Calculated properties

Compound; Symmetry; System; Method; Computed bandgap energy [eV]
Sn2AsS; R-3m; -3.6% uniaxial strain along [11-20]; DFT (PBEsol); 0.00